DFT results

At the r²SCAN level, the Mössbauer hyperfine parameters of 99Ru in Zr6RuGe2 (P-62m, no. 189) shows a Ru Mössbauer shift δ (w.r.t. Ru metal) of 0.34 mm/s, a Ru quadrupole coupling constant of 0.97 mm/s, a Vzz at the Ru nucleus of 12.5 ×10²¹ V/m² and a quadrupole asymmetry parameter for ruthenium of 0.00.
According to r²SCAN, the Mössbauer hyperfine parameters of 99Ru in Ti3MnRu2 (P4/mmm, no. 123) has a Ru Mössbauer shift δ (w.r.t. Ru metal) of 0.05 mm/s, a Ru quadrupole coupling constant of 0.05 mm/s, a Vzz at the Ru nucleus of 0.71 ×10²¹ V/m² and a quadrupole asymmetry parameter for ruthenium of 0.00.
At the r²SCAN level, the Mössbauer hyperfine parameters of 99Ru in VRuIr2 (Ama2, no. 40) shows a Ru Mössbauer shift δ (w.r.t. Ru metal) of -0.03 mm/s, a Ru quadrupole coupling constant of -0.19 mm/s, a Vzz at the Ru nucleus of -2.50 ×10²¹ V/m² and a quadrupole asymmetry parameter for ruthenium of 0.42.
At the r²SCAN level, the Mössbauer hyperfine parameters of 99Ru in Li2RuCdH6 (Cm, no. 8) shows a Ru Mössbauer shift δ (w.r.t. Ru metal) of -0.22 mm/s, a Ru quadrupole coupling constant of 0.62 mm/s, a Vzz at the Ru nucleus of 8.03 ×10²¹ V/m² and a quadrupole asymmetry parameter for ruthenium of 0.95.
At the r²SCAN level, the 99Ru Mössbauer spectrum of Zr3RuCu (Cmcm) shows a Ru Mössbauer shift δ (w.r.t. Ru metal) of 0.23 mm/s, a Ru quadrupole coupling constant of 0.09 mm/s, a Vzz at the Ru nucleus of 1.11 ×10²¹ V/m² and a quadrupole asymmetry parameter for ruthenium of 0.23.
According to r²SCAN, the Mössbauer hyperfine parameters of 99Ru in CeRuPO (P4/nmm, no. 129) has a Ru Mössbauer shift δ (w.r.t. Ru metal) of -0.36 mm/s, a Ru quadrupole coupling constant of 0.45 mm/s, a Vzz at the Ru nucleus of 5.85 ×10²¹ V/m² and a quadrupole asymmetry parameter for ruthenium of 0.00.
At the r²SCAN level, the 99Ru Mössbauer spectrum of RuRh4In5 (P4/mmm) shows a Ru Mössbauer shift δ (w.r.t. Ru metal) of -0.80 mm/s, a Ru quadrupole coupling constant of 0.23 mm/s, a Vzz at the Ru nucleus of 2.92 ×10²¹ V/m² and a quadrupole asymmetry parameter for ruthenium of 0.00.
According to r²SCAN, the Mössbauer hyperfine parameters of 99Ru in BaRuTeO6 (P312, no. 149) has a Ru Mössbauer shift δ (w.r.t. Ru metal) of -0.25 mm/s, a Ru quadrupole coupling constant of -1.43 mm/s, a Vzz at the Ru nucleus of -18.5 ×10²¹ V/m² and a quadrupole asymmetry parameter for ruthenium of 0.00.
According to r²SCAN, the Mössbauer hyperfine parameters of 99Ru in Y7Ru2Bi2 (Imm2, no. 44) has a Ru Mössbauer shift δ (w.r.t. Ru metal) of 0.14 mm/s, a Ru quadrupole coupling constant of -0.47 mm/s, a Vzz at the Ru nucleus of -6.09 ×10²¹ V/m² and a quadrupole asymmetry parameter for ruthenium of 0.63.
At the r²SCAN level, the Mössbauer hyperfine parameters of 99Ru in 6H-Ba3LuRu2O9 shows a Ru Mössbauer shift δ (w.r.t. Ru metal) of -0.08 mm/s, a Ru quadrupole coupling constant of -0.72 mm/s, a Vzz at the Ru nucleus of -9.30 ×10²¹ V/m² and a quadrupole asymmetry parameter for ruthenium of 0.00.
According to r²SCAN, the Mössbauer hyperfine parameters of 99Ru in quadruple perovskite PrCu3Ru4O12 has a Ru Mössbauer shift δ (w.r.t. Ru metal) of -0.36 mm/s, a Ru quadrupole coupling constant of 0.28 mm/s, a Vzz at the Ru nucleus of 3.63 ×10²¹ V/m² and a quadrupole asymmetry parameter for ruthenium of 0.99.
At the r²SCAN level, the 99Ru Mössbauer spectrum of Ta2RuPd6 (C2/m) shows a Ru Mössbauer shift δ (w.r.t. Ru metal) of -0.12 mm/s, a Ru quadrupole coupling constant of -0.61 mm/s, a Vzz at the Ru nucleus of -7.90 ×10²¹ V/m² and a quadrupole asymmetry parameter for ruthenium of 0.16.
According to r²SCAN, the Mössbauer hyperfine parameters of 99Ru in VCoRuRh (Pmmm, no. 47) has a Ru Mössbauer shift δ (w.r.t. Ru metal) of 0.04 mm/s, a Ru quadrupole coupling constant of 0.24 mm/s, a Vzz at the Ru nucleus of 3.08 ×10²¹ V/m² and a quadrupole asymmetry parameter for ruthenium of 0.95.
At the r²SCAN level, the Mössbauer hyperfine parameters of 99Ru in CrMn2Ru (Fm-3m, no. 225) shows a Ru Mössbauer shift δ (w.r.t. Ru metal) of -0.18 mm/s and a Ru quadrupole coupling constant of 0.00 mm/s.
According to r²SCAN, the Mössbauer hyperfine parameters of 99Ru in PrRu4Sb12 (Im-3, no. 204) has a Ru Mössbauer shift δ (w.r.t. Ru metal) of -0.50 mm/s, a Ru quadrupole coupling constant of 0.44 mm/s, a Vzz at the Ru nucleus of 5.73 ×10²¹ V/m² and a quadrupole asymmetry parameter for ruthenium of 0.00.
According to r²SCAN, the Mössbauer hyperfine parameters of 99Ru in MgRu2P2 (I4/mmm, no. 139) has a Ru Mössbauer shift δ (w.r.t. Ru metal) of -0.42 mm/s, a Ru quadrupole coupling constant of -0.01 mm/s, a Vzz at the Ru nucleus of -0.089 ×10²¹ V/m² and a quadrupole asymmetry parameter for ruthenium of 0.00.
At the r²SCAN level, the Mössbauer hyperfine parameters of 99Ru in CaRuGa2 (Pnma, no. 62) shows a Ru Mössbauer shift δ (w.r.t. Ru metal) of -0.35 mm/s, a Ru quadrupole coupling constant of 0.50 mm/s, a Vzz at the Ru nucleus of 6.51 ×10²¹ V/m² and a quadrupole asymmetry parameter for ruthenium of 0.82.
According to r²SCAN, the Mössbauer hyperfine parameters of 99Ru in LaYRu4P4 (P4/mmm, no. 123) has a Ru Mössbauer shift δ (w.r.t. Ru metal) of -0.42 mm/s, a Ru quadrupole coupling constant of 0.13 mm/s, a Vzz at the Ru nucleus of 1.74 ×10²¹ V/m² and a quadrupole asymmetry parameter for ruthenium of 0.63.
According to r²SCAN, the Mössbauer hyperfine parameters of 99Ru in Ru2MnGe (P4/mmm, no. 123) has a Ru Mössbauer shift δ (w.r.t. Ru metal) of -0.43 mm/s, a Ru quadrupole coupling constant of 0.19 mm/s, a Vzz at the Ru nucleus of 2.42 ×10²¹ V/m² and a quadrupole asymmetry parameter for ruthenium of 0.43.
According to r²SCAN, the 99Ru Mössbauer spectrum of ZrCoRuSn (F-43m) has a Ru Mössbauer shift δ (w.r.t. Ru metal) of -0.38 mm/s, a Ru quadrupole coupling constant of -0.02 mm/s, a Vzz at the Ru nucleus of -0.26 ×10²¹ V/m² and a quadrupole asymmetry parameter for ruthenium of 0.00.
At the r2SCAN+rVV10 level, the Mössbauer hyperfine parameters of 99Ru in Ru(NH3)2(NO)Cl3 (P21/c, no. 14) shows a Ru Mössbauer shift δ (w.r.t. Ru metal) of -0.25 mm/s, a Ru quadrupole coupling constant of 0.66 mm/s, a Vzz at the Ru nucleus of 8.51 ×10²¹ V/m² and a quadrupole asymmetry parameter for ruthenium of 0.28.
At the r²SCAN level, the Mössbauer hyperfine parameters of 99Ru in Nb6Ru2Al (C2/m, no. 12) shows a Ru Mössbauer shift δ (w.r.t. Ru metal) of -0.09 mm/s, a Ru quadrupole coupling constant of 0.55 mm/s, a Vzz at the Ru nucleus of 7.09 ×10²¹ V/m² and a quadrupole asymmetry parameter for ruthenium of 0.04.
At the r²SCAN level, the Mössbauer hyperfine parameters of 99Ru in Cr2CoRu (Pmmm, no. 47) shows a Ru Mössbauer shift δ (w.r.t. Ru metal) of 0.00 mm/s, a Ru quadrupole coupling constant of -0.22 mm/s, a Vzz at the Ru nucleus of -2.82 ×10²¹ V/m² and a quadrupole asymmetry parameter for ruthenium of 0.34.
At the r²SCAN level, the Mössbauer hyperfine parameters of 99Ru in CuRuTaO6 (Pc, no. 7) shows a Ru Mössbauer shift δ (w.r.t. Ru metal) of 0.00 mm/s, a Ru quadrupole coupling constant of -0.33 mm/s, a Vzz at the Ru nucleus of -4.21 ×10²¹ V/m² and a quadrupole asymmetry parameter for ruthenium of 0.64.
At the r²SCAN level, the Mössbauer hyperfine parameters of 99Ru in ZrRu2RhB (P4/mmm, no. 123) shows a Ru Mössbauer shift δ (w.r.t. Ru metal) of -0.22 mm/s, a Ru quadrupole coupling constant of -0.52 mm/s, a Vzz at the Ru nucleus of -6.73 ×10²¹ V/m² and a quadrupole asymmetry parameter for ruthenium of 0.86.
At the r²SCAN level, the Mössbauer hyperfine parameters of 99Ru in LiSc3Ru2 (P4/mmm, no. 123) shows a Ru Mössbauer shift δ (w.r.t. Ru metal) of -0.04 mm/s, a Ru quadrupole coupling constant of 0.36 mm/s, a Vzz at the Ru nucleus of 4.59 ×10²¹ V/m² and a quadrupole asymmetry parameter for ruthenium of 0.00.
At the r²SCAN level, the Mössbauer hyperfine parameters of 99Ru in ThRu3C (Pm-3m, no. 221) shows a Ru Mössbauer shift δ (w.r.t. Ru metal) of -0.37 mm/s, a Ru quadrupole coupling constant of -0.24 mm/s, a Vzz at the Ru nucleus of -3.15 ×10²¹ V/m² and a quadrupole asymmetry parameter for ruthenium of 0.00.
According to r²SCAN, the Mössbauer hyperfine parameters of 99Ru in BaMg2Ru2O7 (I4/mmm, no. 139) has a Ru Mössbauer shift δ (w.r.t. Ru metal) of -0.37 mm/s, a Ru quadrupole coupling constant of -0.44 mm/s, a Vzz at the Ru nucleus of -5.62 ×10²¹ V/m² and a quadrupole asymmetry parameter for ruthenium of 0.00.
According to r²SCAN, the Mössbauer hyperfine parameters of 99Ru in Y2RuPdAl4 (Amm2, no. 38) has a Ru Mössbauer shift δ (w.r.t. Ru metal) of -0.13 mm/s, a Ru quadrupole coupling constant of 0.43 mm/s, a Vzz at the Ru nucleus of 5.61 ×10²¹ V/m² and a quadrupole asymmetry parameter for ruthenium of 0.29.
At the r²SCAN level, the Mössbauer hyperfine parameters of 99Ru in CoRu2Ga3 (P4/mmm, no. 123) shows a Ru Mössbauer shift δ (w.r.t. Ru metal) of -0.57 mm/s and a Ru quadrupole coupling constant of -0.06 mm/s.
According to r²SCAN, the Mössbauer hyperfine parameters of 99Ru in ScRuGa5 (P4/mmm, no. 123) has a Ru Mössbauer shift δ (w.r.t. Ru metal) of -0.35 mm/s, a Ru quadrupole coupling constant of 0.07 mm/s, a Vzz at the Ru nucleus of 0.96 ×10²¹ V/m² and a quadrupole asymmetry parameter for ruthenium of 0.00.
At the r²SCAN level, the 99Ru Mössbauer spectrum of AuRu(PO4)2 (P-1) shows a Ru Mössbauer shift δ (w.r.t. Ru metal) of -0.28 mm/s, a Ru quadrupole coupling constant of 1.16 mm/s, a Vzz at the Ru nucleus of 15.0 ×10²¹ V/m² and a quadrupole asymmetry parameter for ruthenium of 0.83.